Computed values

According to r²SCAN, Pb<sub>3</sub>Au in I-42m has a volume-specific absorption cross-section σ<sub>abs</sub>/V of a small sphere in H₂O (400–700 nm) of 9.8 μm²/μm³ and a volume-specific absorption cross-section σ<sub>abs</sub>/V of a small sphere in H₂O (700–1350 nm) of 2.4 μm²/μm³. At the r²SCAN level, MoHf<sub>4</sub>S in C2/m shows a volume-specific absorption cross-section σ<sub>abs</sub>/V of a small sphere in H₂O (400–700 nm) of 12 μm²/μm³ and a volume-specific absorption cross-section σ<sub>abs</sub>/V of a small sphere in H₂O (700–1350 nm) of 4.2 μm²/μm³. According to r²SCAN, ZrAsH in P-6m2 has a volume-specific absorption cross-section σ<sub>abs</sub>/V of a small sphere in H₂O (400–700 nm) of 7.8 μm²/μm³ and a volume-specific absorption cross-section σ<sub>abs</sub>/V of a small sphere in H₂O (700–1350 nm) of 1.8 μm²/μm³. At the r²SCAN level, Co<sub>2</sub>NbTi in P4/mmm shows a volume-specific absorption cross-section σ<sub>abs</sub>/V of a small sphere in H₂O (400–700 nm) of 9.0 μm²/μm³ and a volume-specific absorption cross-section σ<sub>abs</sub>/V of a small sphere in H₂O (700–1350 nm) of 4.9 μm²/μm³. According to r²SCAN, Pt<sub>9</sub>HfMg<sub>2</sub> in P4/mmm has a volume-specific absorption cross-section σ<sub>abs</sub>/V of a small sphere in H₂O (400–700 nm) of 9.6 μm²/μm³ and a volume-specific absorption cross-section σ<sub>abs</sub>/V of a small sphere in H₂O (700–1350 nm) of 5.1 μm²/μm³. At the r²SCAN level, GaZn<sub>3</sub>Ag<sub>4</sub>Sr<sub>2</sub> in P-4m2 shows a volume-specific absorption cross-section σ<sub>abs</sub>/V of a small sphere in H₂O (400–700 nm) of 21 μm²/μm³ and a volume-specific absorption cross-section σ<sub>abs</sub>/V of a small sphere in H₂O (700–1350 nm) of 3.0 μm²/μm³. According to r²SCAN, CoNiZn2 in Cmmm has a volume-specific absorption cross-section σ<sub>abs</sub>/V of a small sphere in H₂O (400–700 nm) of 18 μm²/μm³ and a volume-specific absorption cross-section σ<sub>abs</sub>/V of a small sphere in H₂O (700–1350 nm) of 4.5 μm²/μm³. At the r²SCAN level, AgPt<sub>2</sub>Ca<sub>2</sub> in Immm shows a volume-specific absorption cross-section σ<sub>abs</sub>/V of a small sphere in H₂O (400–700 nm) of 18 μm²/μm³ and a volume-specific absorption cross-section σ<sub>abs</sub>/V of a small sphere in H₂O (700–1350 nm) of 9.4 μm²/μm³. At the r²SCAN level, In<sub>3</sub>Au<sub>5</sub> in Cmmm shows a volume-specific absorption cross-section σ<sub>abs</sub>/V of a small sphere in H₂O (400–700 nm) of 12 μm²/μm³ and a volume-specific absorption cross-section σ<sub>abs</sub>/V of a small sphere in H₂O (700–1350 nm) of 2.0 μm²/μm³. At the r²SCAN level, SnNi<sub>2</sub>Mg<sub>2</sub> in Immm shows a volume-specific absorption cross-section σ<sub>abs</sub>/V of a small sphere in H₂O (400–700 nm) of 17 μm²/μm³ and a volume-specific absorption cross-section σ<sub>abs</sub>/V of a small sphere in H₂O (700–1350 nm) of 6.3 μm²/μm³. At the r²SCAN level, TiMo2Cr in F-43m shows a volume-specific absorption cross-section σ<sub>abs</sub>/V of a small sphere in H₂O (400–700 nm) of 9.4 μm²/μm³ and a volume-specific absorption cross-section σ<sub>abs</sub>/V of a small sphere in H₂O (700–1350 nm) of 3.8 μm²/μm³. At the r²SCAN level, cobalt diphosphide (CoP<sub>2</sub>) in Pnnm shows a volume-specific absorption cross-section σ<sub>abs</sub>/V of a small sphere in H₂O (400–700 nm) of 4.5 μm²/μm³ and a volume-specific absorption cross-section σ<sub>abs</sub>/V of a small sphere in H₂O (700–1350 nm) of 2.8 μm²/μm³. At the r²SCAN level, YHf2Zn6 in P6/mmm shows a volume-specific absorption cross-section σ<sub>abs</sub>/V of a small sphere in H₂O (400–700 nm) of 20 μm²/μm³ and a volume-specific absorption cross-section σ<sub>abs</sub>/V of a small sphere in H₂O (700–1350 nm) of 6.4 μm²/μm³. According to r²SCAN+rVV10, 4H-NbSe2 in P-6m2 has a volume-specific absorption cross-section σ<sub>abs</sub>/V of a small sphere in H₂O (400–700 nm) of 7.3 μm²/μm³ and a volume-specific absorption cross-section σ<sub>abs</sub>/V of a small sphere in H₂O (700–1350 nm) of 3.1 μm²/μm³. According to r²SCAN, Ga<sub>2</sub>CuNi<sub>2</sub> in P4/mbm has a volume-specific absorption cross-section σ<sub>abs</sub>/V of a small sphere in H₂O (400–700 nm) of 15 μm²/μm³ and a volume-specific absorption cross-section σ<sub>abs</sub>/V of a small sphere in H₂O (700–1350 nm) of 8.1 μm²/μm³. According to r²SCAN, InRh<sub>2</sub>Mg<sub>3</sub> in Cmmm has a volume-specific absorption cross-section σ<sub>abs</sub>/V of a small sphere in H₂O (400–700 nm) of 22 μm²/μm³ and a volume-specific absorption cross-section σ<sub>abs</sub>/V of a small sphere in H₂O (700–1350 nm) of 6.3 μm²/μm³. According to r²SCAN, Zn<sub>3</sub>Ru in Pm-3m has a volume-specific absorption cross-section σ<sub>abs</sub>/V of a small sphere in H₂O (400–700 nm) of 16 μm²/μm³ and a volume-specific absorption cross-section σ<sub>abs</sub>/V of a small sphere in H₂O (700–1350 nm) of 10 μm²/μm³. According to r²SCAN, Ti<sub>4</sub>C<sub>2</sub>AsSe in P-6m2 has a volume-specific absorption cross-section σ<sub>abs</sub>/V of a small sphere in H₂O (400–700 nm) of 15 μm²/μm³ and a volume-specific absorption cross-section σ<sub>abs</sub>/V of a small sphere in H₂O (700–1350 nm) of 5.6 μm²/μm³. According to r²SCAN, Ag4SbTe in P4/mmm has a volume-specific absorption cross-section σ<sub>abs</sub>/V of a small sphere in H₂O (400–700 nm) of 15 μm²/μm³ and a volume-specific absorption cross-section σ<sub>abs</sub>/V of a small sphere in H₂O (700–1350 nm) of 10 μm²/μm³. At the r²SCAN level, Zn<sub>4</sub>PtIrSi<sub>2</sub> in P-6m2 shows a volume-specific absorption cross-section σ<sub>abs</sub>/V of a small sphere in H₂O (400–700 nm) of 11 μm²/μm³ and a volume-specific absorption cross-section σ<sub>abs</sub>/V of a small sphere in H₂O (700–1350 nm) of 6.1 μm²/μm³. At the r²SCAN level, Ni<sub>2</sub>Zr<sub>3</sub>Hf<sub>2</sub> in C2/m shows a volume-specific absorption cross-section σ<sub>abs</sub>/V of a small sphere in H₂O (400–700 nm) of 15 μm²/μm³ and a volume-specific absorption cross-section σ<sub>abs</sub>/V of a small sphere in H₂O (700–1350 nm) of 4.3 μm²/μm³. According to r²SCAN, Zr2TiIr2 in Immm has a volume-specific absorption cross-section σ<sub>abs</sub>/V of a small sphere in H₂O (400–700 nm) of 12 μm²/μm³ and a volume-specific absorption cross-section σ<sub>abs</sub>/V of a small sphere in H₂O (700–1350 nm) of 5.4 μm²/μm³. At the r²SCAN level, Au<sub>3</sub>Ca<sub>2</sub>Sr<sub>2</sub> in R-3m shows a volume-specific absorption cross-section σ<sub>abs</sub>/V of a small sphere in H₂O (400–700 nm) of 46 μm²/μm³ and a volume-specific absorption cross-section σ<sub>abs</sub>/V of a small sphere in H₂O (700–1350 nm) of 5.5 μm²/μm³. At the r²SCAN level, IrTa<sub>3</sub> in Pm-3n shows a volume-specific absorption cross-section σ<sub>abs</sub>/V of a small sphere in H₂O (400–700 nm) of 8.6 μm²/μm³ and a volume-specific absorption cross-section σ<sub>abs</sub>/V of a small sphere in H₂O (700–1350 nm) of 3.4 μm²/μm³. At the r²SCAN level, Al<sub>5</sub>Ti in P6<sub>3</sub>22 shows a volume-specific absorption cross-section σ<sub>abs</sub>/V of a small sphere in H₂O (400–700 nm) of 9.6 μm²/μm³ and a volume-specific absorption cross-section σ<sub>abs</sub>/V of a small sphere in H₂O (700–1350 nm) of 3.4 μm²/μm³. According to r²SCAN, Cd<sub>3</sub>Nb in Pm-3m has a volume-specific absorption cross-section σ<sub>abs</sub>/V of a small sphere in H₂O (400–700 nm) of 14 μm²/μm³ and a volume-specific absorption cross-section σ<sub>abs</sub>/V of a small sphere in H₂O (700–1350 nm) of 7.6 μm²/μm³. According to r²SCAN, AlGaAu<sub>2</sub>Ba in I-4m2 has a volume-specific absorption cross-section σ<sub>abs</sub>/V of a small sphere in H₂O (400–700 nm) of 19 μm²/μm³ and a volume-specific absorption cross-section σ<sub>abs</sub>/V of a small sphere in H₂O (700–1350 nm) of 5.1 μm²/μm³. According to r²SCAN, Al<sub>6</sub>Hf<sub>2</sub>Ge in C2/m has a volume-specific absorption cross-section σ<sub>abs</sub>/V of a small sphere in H₂O (400–700 nm) of 9.4 μm²/μm³ and a volume-specific absorption cross-section σ<sub>abs</sub>/V of a small sphere in H₂O (700–1350 nm) of 3.3 μm²/μm³. At the r²SCAN+rVV10 level, SnGeSe<sub>3</sub> in P-31m shows a volume-specific absorption cross-section σ<sub>abs</sub>/V of a small sphere in H₂O (400–700 nm) of 8.3 μm²/μm³ and a volume-specific absorption cross-section σ<sub>abs</sub>/V of a small sphere in H₂O (700–1350 nm) of 1.9 μm²/μm³. According to r²SCAN, HoAsS in Pnma has a volume-specific absorption cross-section σ<sub>abs</sub>/V of a small sphere in H₂O (400–700 nm) of 16 μm²/μm³ and a volume-specific absorption cross-section σ<sub>abs</sub>/V of a small sphere in H₂O (700–1350 nm) of 3.2 μm²/μm³. According to r²SCAN, Al<sub>4</sub>NbHf in F-43m has a volume-specific absorption cross-section σ<sub>abs</sub>/V of a small sphere in H₂O (400–700 nm) of 11 μm²/μm³ and a volume-specific absorption cross-section σ<sub>abs</sub>/V of a small sphere in H₂O (700–1350 nm) of 5.2 μm²/μm³. According to r²SCAN, Ga<sub>5</sub>InMg<sub>7</sub> in Imm2 has a volume-specific absorption cross-section σ<sub>abs</sub>/V of a small sphere in H₂O (400–700 nm) of 6.6 μm²/μm³ and a volume-specific absorption cross-section σ<sub>abs</sub>/V of a small sphere in H₂O (700–1350 nm) of 1.4 μm²/μm³.